Simulation summary

Task: estimate the rev-vdW-DF2 result for the surface reaction Ta(CH₃)Cl₂* → TaCl₂* + CH₃* on the N termination of ε-phase TaN(10-11).
Answer: Ta-C separation at the saddle point for the dissociating bond 2.92 Å, magnitude of the TS imaginary frequency with the slab atoms held fixed 163 cm-1, q_Bader(ads) at the TS -0.31 e and ZPE correction to the forward barrier -0.01 eV